ZrSiTe (space group P4/nmm) (+0.5% biaxial strain in the (100) plane) was studied in PET-OMat-S+D3(BJ) (machine-learned potential), where its elastic strain energy equals 0.598 meV atom⁻¹ and its average of the two in-plane principal stresses (tension taken as positive) equals 0.928 GPa.

Within PBEsol, SiGe3 (space group P-4m2) (-1% biaxial strain in the (001) plane) is found to have an elastic strain energy of 1.953 meV atom⁻¹ and an average of the two in-plane principal stresses (tension taken as positive) of -1.441 GPa.

MgO<sub>4</sub>Zn<sub>3</sub> (space group P3m1) (+1.5% uniaxial deformation along [0001]) was studied in PBEsol, where its elastic strain energy equals 1.052 meV atom⁻¹ and its longitudinal stress in uniaxial tension (+) or compression (−) equals 2.046 GPa.

Mg<sub>3</sub>O<sub>4</sub>Zn (space group Cmmm) (uniaxial ε_[100] = +1.5%, ε<sub>⊥</sub> = 0) was studied in rigid-ion Morse (force field), where its elastic strain energy equals 2.001 meV atom⁻¹ and its longitudinal stress in uniaxial tension (+) or compression (−) equals 4.465 GPa.

Co<sub>2</sub>NiRuSi<sub>8</sub> (space group C2/m) ((010) biaxial strain, ε = +0.5%) was studied in GFN1-xTB (tight binding), where its elastic strain energy equals 0.375 meV atom⁻¹ and its average of the two in-plane principal stresses (tension taken as positive) equals 0.738 GPa.

Within MACE-MPA-0 (machine-learned potential), Bi4PO4Cl (space group C2/m) (-2% biaxial strain in the (001) plane) is found to have an elastic strain energy of 5.338 meV atom⁻¹ and an average of the two in-plane principal stresses (tension taken as positive) of -2.175 GPa.

Within GFN1-xTB (tight binding), GaInN<sub>2</sub> (space group Pmn2<sub>1</sub>) ((001) biaxial strain, ε = +1%) is found to have an elastic strain energy of 1.616 meV atom⁻¹ and an average of the two in-plane principal stresses (tension taken as positive) of 1.696 GPa.

Within MACE-MPA-0 (machine-learned potential), Cd3SeTe2 (space group I-4m2) (-0.8% biaxial strain in the (001) plane) is found to have an elastic strain energy of 0.472 meV atom⁻¹ and an average of the two in-plane principal stresses (tension taken as positive) of -0.276 GPa.

Within PET-OMat-S (machine-learned potential), Ge<sub>2</sub>Sb<sub>2</sub>Se<sub>2</sub>Te<sub>3</sub> (space group Cm) (+0.5% uniaxial deformation along [100]) is found to have an elastic strain energy of 0.081 meV atom⁻¹ and a longitudinal stress in uniaxial tension (+) or compression (−) of 0.179 GPa.

C<sub>2</sub>GeSn<sub>3</sub> (space group I-4m2) (uniaxial ε_[110] = +2%, ε<sub>⊥</sub> = 0) was studied in PET-OMAD-S (machine-learned potential), where its elastic strain energy equals 3.411 meV atom⁻¹ and its longitudinal stress in uniaxial tension (+) or compression (−) equals 2.738 GPa.

Within PBE+D3, wurtzite ZnS (space group P63mc) (+2.4% biaxial strain in the (0001) plane) is found to have an elastic strain energy of 9.657 meV atom⁻¹ and an average of the two in-plane principal stresses (tension taken as positive) of 3.581 GPa.

Mo3ReS5Se3 (space group Pm) (+2% uniaxial strain along [010]) was studied in PBE+D3(BJ), where its elastic strain energy equals 2.706 meV atom⁻¹ and its longitudinal stress in uniaxial tension (+) or compression (−) equals 2.349 GPa.

α-nickel sulphide (+0.75% uniaxial deformation along [1-100]) was studied in PET-OMat-S (machine-learned potential), where its elastic strain energy equals 0.134 meV atom⁻¹ and its longitudinal stress in uniaxial tension (+) or compression (−) equals 0.492 GPa.

Within PET-MAD-S 1.6+D3(BJ) (machine-learned potential), ClPSi (space group P1) (+1.6% uniaxial deformation along [001]) is found to have an elastic strain energy of 1.901 meV atom⁻¹ and a longitudinal stress in uniaxial tension (+) or compression (−) of 1.500 GPa.

Ga2InAsSb2 (space group I-4m2) (+1.5% shear strain between [001] and [110]) was studied in MACE-MPA-0 (machine-learned potential), where its elastic strain energy equals -1.313 meV atom⁻¹ and its shear component of the stress tensor equals -0.211 GPa.

14H-carborundum (space group P3m1) ((10-10) biaxial strain, ε = +0.5%) was studied in CHGNet 0.3.0 (machine-learned potential), where its elastic strain energy equals 0.393 meV atom⁻¹ and its average of the two in-plane principal stresses (tension taken as positive) equals 1.251 GPa.